Simulation summary

We ran r2SCAN+rVV10 on Ba2LaSbO6 (C2/m) and found that its calculated largest E_g near the Fermi energy is 4.857 eV and its calculated electronic gap between occupied and empty levels is 4.857 eV.
We ran DFT-r2SCAN on a neutral iridium antisite on the rhodium site (next to 2 Fe, 8 Ir and 2 Rh) in Fe2Ir5Rh5 (P-1) (supercell of 36 atoms) (remark: not the ground state) and found that its density of states N(E) averaged over approximately E_F ± 0.4 eV is 0.995 states/eV per atom, its DOS spin polarization near E_F is 3.37 %, its total magnetic moment per cell is 20.65 Bohr magnetons and its max. atomic spin moment m_s is 3.183 Bohr magnetons.
When neutral interstitial oxygen in Cr2Rh3 (I4/mmm) (supercell of 25 atoms) is calculated with DFT-r2SCAN, the density of states N(E) averaged over approximately E_F ± 0.4 eV is 0.903 states/eV per atom.
When a (100)-oriented PdAu4In surface (C2/m) (thickness t = 17.4 Å) is calculated with DFT-r2SCAN, the mean nearest-neighbour distance is 2.831 Å, the geometric slab thickness excluding atomic radii is 15.89 Å and the shortest nearest-neighbor distance is 2.782 Å.
When a (10-10) thin film of Mg3RhCu2In3 (about 13 Å thick, orientation given in the ordered crystal's axes, with gallium in place of the outermost indium) is calculated with vdW-DF3-opt2 (remark: doubtful), the density of states N(E) averaged over approximately E_F ± 0.2 eV is 0.365 states/eV per atom.
When a (11-20)-oriented LiMnIrO6 surface (P312) (thickness t = 10.0 Å) is calculated with DFT-r2SCAN, the electron affinity is 6.73 eV.
We ran DFT (LDA) on a sodium-on-gallium substitution in zinc-blende gallium antimonide (1/16 substitution) (remark: doubtful: it includes the strain energy of another functional's geometry) and found that its substitutional energy is 1.54 eV.
When neutral interstitial carbon in Ta7Mo (P-1) (supercell of 32 atoms) is calculated with DFT-r2SCAN, the density of states N(E) averaged over approximately E_F ± 0.4 eV is 1.000 states/eV per atom.